Calculated properties

| compound | space group | system | method | effective volume of one added cobalt atom [Å³] | total magnetic moment of the cell with one extra Co atom relative to the pristine cell [μB] |
|---|---|---|---|---|---|
| Sr4Bi6O19 | I23 | interstitial Co | r²SCAN | 22.0 | 3.97 |